YScIr2 (Fm-3m) by r²SCAN -> reflectivity at 450 nm 28 %, reflectivity at 550 nm 54 %, reflectivity at 633 nm 66 %, reflectivity at 650 nm 68 %
Cu2Au4Ga (I4/mmm) by r²SCAN (remark: metallic, and in good metals electrons carry most of the heat) -> bulk modulus divided by modulus of rigidity 5.35, longitudinal elastic wave velocity (vl) 3.44 km s⁻¹, sound velocity vT (shear mode) 1.33 km s⁻¹, average sound velocity 1.51 km s⁻¹, T_Debye 176 K, amorphous limit of the lattice thermal conductivity 0.52 W/(m·K)
Na2Zr4(AsO4)3(PO4)3 (R32) by r²SCAN -> volume per atom 15.0 Å³ per atom
La2Cu2Ag3 (C2/m) by r²SCAN -> average QTAIM atomic volume of La 23.0 Å^3, average QTAIM atomic volume of Cu 18.0 Å^3, average QTAIM atomic volume of Ag 22.4 Å^3
CaMgZn4 (F-43m) by r²SCAN -> 3d orbital population per Zn atom (occupied states) 10, occupied Zn 3d band center relative to the Fermi level -7.67 eV
CaRuSi2 (P2_1/m) by r²SCAN -> reflectivity at 450 nm 42 %, reflectivity at 550 nm 41 %, reflectivity at 633 nm 41 %, reflectivity at 650 nm 42 %
Ba4CrPa3O12 (Im-3m) by r²SCAN -> bulk modulus K 133 GPa
Ra3EuNb2O9 (P-3m1) by HSE06 -> calculated min. direct gap 0.64 eV
Sr3Ag3In8 (Immm) by r²SCAN -> absorptive part of the interband relative permittivity at 3 eV 12, absorptive part of the interband relative permittivity at 5 eV 3.9
Ca2ScInO (P4/mmm) by HSE06 -> calculated band gap in the presence of spin-orbit coupling 0.00 eV
BaMg3Pb2 (C2/m) by r²SCAN -> density of electronic states at εF 0.29 per eV per atom
Ba3Sr3AuZn2 (Imm2) by r²SCAN -> avg. Bader charge (Ba) 0.94 e, avg. Bader charge (Sr) 1.05 e, avg. Bader charge (Au) -2.41 e, avg. Bader charge (Zn) -1.77 e